Compound & Symmetry & Method & Remark & Result \\
\hline
orthorhombic AuYZn2 & Cmcm & DFT (r2SCAN) & metallic, and in good metals electrons carry most of the heat & bulk over shear modulus 3.00; longitudinal sound speed 3.88 km/s; transverse sound speed 1.86 km/s; mean sound speed 2.10 km/s; Debye temperature 235 K; minimum lattice thermal conductivity 0.60 W/(m K) \\
orthorhombic BaSi & Cmcm & DFT (r2SCAN) & - & permittivity at 633 nm (ε1) 12; permittivity at 633 nm (ε2) 9.1 \\
Na2Ce2NpS6 & C2/m & hybrid DFT (HSE06) & - & calculated least direct gap 2.30 eV \\
monoclinic Au6Ge2Sb & C2/m & DFT (r2SCAN) & - & mean Bader basin volume (Au) 21.2 Å³; mean Bader basin volume (Ge) 15.8 Å³; mean Bader basin volume (Sb) 20.4 Å³ \\
LaNiAu & P21/c & DFT (r2SCAN) & - & interband ε2 (3 eV) 13; interband ε2 (5 eV) 6.4 \\
trigonal AsMgO6Pt & P-31c & DFT (r2SCAN) & - & log moment slope with log volume 0.05; hydrostatic bulk modulus 133 GPa \\
triclinic Sr(OH)Cl·4H2O & P-1 & r²SCAN+rVV10 & - & elastic constant (C44) 6.1 GPa; elastic constant (C55) 27.0 GPa; elastic constant (C66) 9.2 GPa; elastic constant (C14) 0.4 GPa; elastic constant (C15) 11.3 GPa; elastic constant (C16) 3.2 GPa \\
orthorhombic CsF4Sc & Cmcm & DFT (r2SCAN) & - & nearest neighbours (Sc–F) 1.97 Å; nearest neighbours (Cs–F) 2.96 Å \\
rhombohedral AtO6Sr2Tl & R3 & DFT (r2SCAN) & - & distance to the next valence band 1.33 eV \\
Nb4InGaB2 & P-6m2 & DFT (r2SCAN) & - & colour CIELAB (L*) 73; colour CIELAB (a*) 2; colour CIELAB (b*) -3; colour CIELAB (C*) 4 \\
monoclinic Bi2MgO6Rh & P21/c & DFT (r2SCAN) & - & electrons per atom (filled shells, Bi 6s) 1.8; band centre from the Fermi level (filled shells, Bi 6s) -9.04 eV; electrons per atom (filled shells, Bi 6p) 1.3; band centre from the Fermi level (filled shells, Bi 6p) -4.55 eV; electrons per atom (filled shells, Rh 4d) 7.1; band centre from the Fermi level (filled shells, Rh 4d) -3.12 eV \\
rhombohedral Fe9ScTa2 & R-3m & DFT (r2SCAN) & - & volume 13.5 Å³ per atom \\
trigonal Ca2In6Sn & P-3m1 & DFT (r2SCAN) & - & mean Bader basin volume (Ca) 17.1 Å³; mean Bader basin volume (In) 30.3 Å³; mean Bader basin volume (Sn) 30.8 Å³ \\
hexagonal Ba4In6Sr & P-6m2 & DFT (r2SCAN) & metallic, and in good metals electrons carry most of the heat & bulk over shear modulus 2.23; longitudinal sound speed 2.87 km/s; transverse sound speed 1.52 km/s; mean sound speed 1.70 km/s; Debye temperature 153 K; minimum lattice thermal conductivity 0.30 W/(m K) \\
rhombohedral V4CH3 & R-3m & DFT (r2SCAN) & - & wavelength (dip in reflectance) 490 nm; reflectance (dip in reflectance) 54 % \\
C17H14FeO3 & P-1 & hybrid DFT (HSE06) & - & calculated least direct gap 3.25 eV; calculated band gap with spin-orbit coupling 3.25 eV \\